Computed values

Crystal	System	Method	Remark	Result
Si(100)-(2×1), with one F on each dimer atom	etch step (*Ge)(*Si)SiF2 + F2(g) → (*Ge)SiF3 + *SiF (F2 breaking the Si-Si back bond; once the site has reacted with 1 F2; Ge in place of one of the site's Si neighbours), 1.18 nm² cell	r2SCAN+rVV10	not checked against measurements	product energy relative to the separated reactants -7.51 eV; net energy change from non-interacting reactants to product at the preferred site among those tested -7.86 eV
Al2O3 (amorphous, 7.2 surface F per nm²)	Cl atom (bonded to Zr; one of 3 alike) of intact adsorbed ZrCl4, adsorbed at an areal density of 0.90/nm²	PBEsol ΔSCF on r2SCAN+rVV10 geometries	not checked against measurements; one small patch, and a learned potential made the glass; the surface is metastable, as it has a lower form; a bond of the surface opens	ΔBE(Cl 2p3/2) vs. Cl bonded to Zr in ZrCl4(g) -1.13 eV
first transition state in the aqueous cleavage of the Si-Si bond of SiH(OH)-SiH2 in the ring SiH(OH)(SiH2)4 (a cluster model of amorphous silicon) by water	3 further explicit waters, in pure water, direct path with no adduct; at this point: Si-O forms, Si-Si breaks and H transfer	B3LYP-D4/C-PCM	-	Si–Si_LG distance (LG: leaving group) 3.067 Å; unsigned wavenumber of the imaginary mode 88 cm⁻¹; r(Si–O, forming) 1.729 Å; angle between the forming bond and the leaving-group bond 177 degrees
single Cu adatom at a type-A step edge (square microfacet) of Ru(0001)	-	transition-state theory on RPBE with PBEsol's prefactor	the same calculation in r2SCAN+rVV10 missed its lab check on barriers	Γ_hop per path for step descent at 25 °C 6.1e+06 s⁻¹; Γ_hop per path for step descent at 100 °C 7.6e+07 s⁻¹; Γ_hop per path for step descent at 250 °C 1.4e+09 s⁻¹; Γ_hop per path for step descent at 400 °C 6.8e+09 s⁻¹
a-InGaZnO4	Ga atom (bonded to 5 O; 3.93 Å from the defect) at an O vacancy (charge 0; the missing O was bonded to 2 In and 1 Zn; nearest metals Zn at 1.7 Å, In at 1.8 Å, In at 2.2 Å, Zn at 2.7 Å and Zn at 3.1 Å)	r2SCAN	such values missed their lab check; a learned potential made the glass	⁷¹Ga C_Q -16.1 MHz; quadrupolar asymmetry parameter ηQ 0.58
an N dangling bond (backed by two Si) with added F near the interface of Si4O5N2 on Si(001)	3.7 Å into the amorphous Si4O5N2 from interface 2	r2SCAN	one site in one model; the site was built around H, so may be tight; a lower structure may be missing; not checked against measurements	binding energy (positive if bound) relative to interstitial F 4.7 Å into the amorphous Si4O5N2 (Fermi level at the VBM of Si) -0.98 eV; binding energy (positive if bound) relative to interstitial F 4.7 Å into the amorphous Si4O5N2 (Fermi level at mid-gap of Si) -1.74 eV; binding energy (positive if bound) relative to interstitial F 4.7 Å into the amorphous Si4O5N2 (Fermi level at the CBM of Si) -2.50 eV
boron-assisted abstraction MoO2Br2* + B* → MoO2Br* + BBr* on Mo(110) precovered with 23.2 B per nm²	surface cell area 1.12 nm²	harmonic transition-state theory on optB88-vdW//rev-vdW-DF2	the same calculation in rev-vdW-DF2 missed its lab check on clean surfaces' barriers; only an estimate, as no saddle converged; may be too fast, as any rise to the separated fragments isn't counted	log10 of the forward rate constant in s⁻¹ at 200 °C, per site at unit coverages 11.5; log10 of the forward rate constant in s⁻¹ at 300 °C, per site at unit coverages 11.5; log10 of the forward rate constant in s⁻¹ at 400 °C, per site at unit coverages 11.5
a-InGaO (In:Ga = 3:1)	In atom (bonded to 6 O; 3.69 Å from the defect) at interstitial H (charge +1; as a hydroxyl; nearest metals In at 2.7 Å, In at 2.8 Å, In at 2.8 Å, Ga at 3.0 Å and In at 3.2 Å)	LAK on r2SCAN geometries	such values missed their lab check, which had only other elements; a learned potential made the glass; includes a lasting rearrangement of the glass	¹¹⁵In quadrupolar coupling constant C_Q 145 MHz